At the r2SCAN level, NdPmAl2O6 [Imm2] shows a m_e*[100] of 0.45 m0, a conduction-band effective mass along b of 0.64 m0 and an electron effective mass along c of 0.72 m0.
At the r2SCAN+U level, V(CO3)2 [I-42d] shows a mean atoms-in-molecules (AIM) charge on V of 2.32 e, a mean atoms-in-molecules (AIM) charge on C of 2.43 e and a mean atoms-in-molecules (AIM) charge on O of -1.20 e.
According to r2SCAN, LaNiAsN [P4/nmm] has an electronic DOS at the Fermi energy of 0.33 per eV per atom.
At the r2SCAN+rVV10 level, K5H4Br [R-3m] shows an energy offset between the first and second valence bands of 0.00 eV.